HSE06 predicts that KAuS3 in C2/c has a volume of 30 Å³/atom.
PET-OMat-S (machine-learned potential) predicts that V5Tl in Cmmm has a volume of 15 Å³/atom.
SevenNet-0 (machine-learned potential) predicts that HfPd4In3 in I4/mmm (remark: doubtful: it relaxed to a cell whose proportions differ from the given one's by over 8%) has a volume of 18 Å³/atom.
r²SCAN predicts that Ta3Ge2 in P4/mbm has a volume of 16 Å³/atom.
PET-OMAD-S (machine-learned potential) gives Al11InSb12 in Cm (remark: doubtful: it relaxed to a cell whose proportions differ from the given one's by over 8%) a volume of 23 Å³/atom.
WC gives Cd4HgS5 in Imm2 a volume of 25 Å³/atom.
PET-OMat-S (machine-learned potential) gives La3NiIr2Zn3 in P-62m a volume of 21 Å³/atom.
PBEsol gives La4Sn3PbO4 in I4mm a volume of 23 Å³/atom.
r²SCAN predicts that Ti6ZnSn in P4/mmm has a volume of 17 Å³/atom.
r²SCAN gives Sb3As in R-3m a volume of 30 Å³/atom.
PET-OMat-S (machine-learned potential) gives EuGa2Al2 in I4/mmm a volume of 20 Å³/atom.
SevenNet-0 (machine-learned potential) gives HfNb2Al4 in I4/mmm a volume of 18 Å³/atom.